Li2TlPSe4 in I-42m
functional: r2SCAN+rVV10 shifted to the HSE06 gap
calculated onset–gap separation (E_onset − E_gap): 0.27 eV
direct-transition absorption onset at α = 10 × 10⁴ cm⁻¹: 3.25 eV
optical absorption coefficient for vertical transitions at a wavelength of 589 nm: 0.00 per μm
maximum theoretical PV efficiency for a 0.5-micrometer-thick absorber (direct absorption only): 13.7 %

rhombohedral ZnTiSn(PO4)3 in R3c
functional: HSE06
calculated energy gap: 2.20 eV

monoclinic TlInGeSe3 in P21/m
functional: r2SCAN+rVV10
average volume of thallium atoms by Bader partitioning: 30.2 Å^3
average volume of indium atoms by Bader partitioning: 16.4 Å^3
average volume of germanium atoms by Bader partitioning: 18.2 Å^3
average volume of selenium atoms by Bader partitioning: 31.7 Å^3

Ir2HfAl in I4/mmm
functional: r2SCAN
plasma frequency: 5.31 eV
square root of the mean-square Fermi velocity: 9.62 ×10⁵ m/s
product of resistivity and mean free path: 16.8 ×10⁻¹⁶ Ω m²
lowest plasma frequency ω_p: 1.34 eV
ħω_p (max): 9.00 eV
electrical resistivity times electron mean free path (ρ·λ) for transport along the best axis: 5.87 ×10⁻¹⁶ Ω m²

trigonal KTlBaF6 in P-31c
functional: r2SCAN
V_zz at the K nucleus: 1.70 ×10²¹ V/m²
potassium electric field gradient (EFG) asymmetry parameter: 0.00
modulus of the potassium nuclear quadrupole coupling e²Qq/h: 2.48 MHz
highest nuclear quadrupole resonance frequency of potassium: 1.24 MHz
V_zz at the Tl nucleus: 5.04 ×10²¹ V/m²
thallium electric field gradient (EFG) asymmetry parameter: 0.00

rhombohedral HgMnF6 in R-3
functional: r2SCAN+U
manganese site moment: 2.51 Bohr magnetons

cubic Hf3Pt3Sb4 in I-43d
functional: r2SCAN shifted to the HSE06 gap
n_∞: 4.76
high-frequency relative permittivity: 22.6
RI at 589 nm: 6.57
direct-transition absorption onset at α = 1 × 10⁴ cm⁻¹: 1.50 eV
calculated onset–gap separation (E_onset − E_gap): 0.33 eV
direct-transition absorption onset at α = 10 × 10⁴ cm⁻¹: 1.58 eV

cubic BaCu4F12 in Im-3m
functional: HSE06
calculated energy gap: 0.00 eV

Ca4P6O19 in P-1
functional: r2SCAN
shear modulus μ: 32.0 GPa
Young's modulus: 83.2 GPa
Poisson ratio: 0.30
crystal density: 2.89 g cm⁻³
bulk modulus: 68.5 GPa
universal anisotropy index (5G_V/G_R + K_V/K_R − 6): 0.96

hexagonal Tm5Ge3C in P63/mcm
functional: r2SCAN
Fermi-level DOS projected onto Tm 5d orbitals (per eV per Tm atom): 0.64
Fermi-level DOS projected onto Ge 4s orbitals (per eV per Ge atom): 0.008
Fermi-level DOS projected onto Ge 4p orbitals (per eV per Ge atom): 0.62
Fermi-level DOS projected onto C 2p orbitals (per eV per C atom): 0.72

monoclinic Nb3WMo in C2/m
functional: r2SCAN
bare intraband plasma frequency ħω_p: 7.07 eV
minimum unscreened plasma energy over polarizations: 6.58 eV
lowest plasmon energy: 14.03 eV
localized surface plasmon resonance quality factor −ε_1/ε_2 at 633 nm: 0.14
solar absorptance at zero transmittance: 32 %
visible light transmission (VLT) through a 10 nm film: 18 %

hexagonal K6MgO4 in P63mc
functional: r2SCAN
per-atom electron population of the occupied K(3p) states: 6.0
band center ε_3p − E_VBM of occupied K states: -13.31 eV
per-atom electron population of the occupied O(2p) states: 5.4
band center ε_2p − E_VBM of occupied O states: -0.63 eV